Calculated properties

DFT-LDA gives a (110) slab of cubic CaMgAgGa (#216) (7.3 Å thick) a density of states N(E) averaged over approximately E_F ± 0.2 eV of 0.552 states/eV per atom.
r²SCAN+D3(BJ)-ATM predicts that a (110) slab of tetragonal Pd5Ag4Zn (#123) (4.0 Å thick) has a density of states N(E) averaged over approximately E_F ± 0.2 eV of 0.471 states/eV per atom.
r²SCAN predicts that a (001) surface slab of La3Pt2Cu4 (thickness ≈ 8 Å, indexed as {10-11} in the underlying hexagonal cell) has a density of states N(E) averaged over approximately E_F ± 0.2 eV of 0.648 states/eV per atom.
HSE predicts that orthorhombic ZrCoGa2 (#63) has a density of states N(E) averaged over approximately E_F ± 0.2 eV of 0.369 states/eV per atom.
TM gives orthorhombic Pd4Te (#43) a density of states N(E) averaged over approximately E_F ± 0.2 eV of 0.669 states/eV per atom.
DFT-LDA gives a (010) slab of monoclinic PtPdSi2 (#11) (7.1 Å thick) a density of states N(E) averaged over approximately E_F ± 0.2 eV of 0.361 states/eV per atom.
GGA-PBEsol predicts that a (110) slab of tetragonal TiCoNiCu (#99) (4.2 Å thick) (remark: doubtful: the average over energy may be far from the value at the Fermi level itself, and can even change the other way) has a density of states N(E) averaged over approximately E_F ± 0.2 eV of 0.988 states/eV per atom.
TASK gives orthorhombic YWO4 (#65) a density of states N(E) averaged over approximately E_F ± 0.2 eV of 0.397 states/eV per atom.